DFT results

| compound | system | functional | remark | E_seg at the most stable segregation site, relative to an interstitial site in bulk Au (negative if bound) [eV] |
|---|---|---|---|---|
| C impurity at the Sigma 11 (113) symmetric tilt boundary about [1-10] in fcc Au | area per solute atom of 0.71 nm² | r²SCAN | this method missed its lab check | -0.55 |